compound, system, theory, remark, I_IR per cell (E ⊥ surface) [km/mol]
α-cristobalite SiO2(101) with 4.9 single silanols per nm², "band of the twist of CH2 bonded to C and N (mixed with the twist of CH2 bonded to two C; the lower in wavenumber of 2 such; one mode per cell) at the reacting site after the step O-H* + SiMe3(NC4H8) → O-SiMe2(NC4H8)* + CH4, 1.6 nm² cell", r2SCAN+rVV10, not checked against measurements; the product may have lower forms, 1.3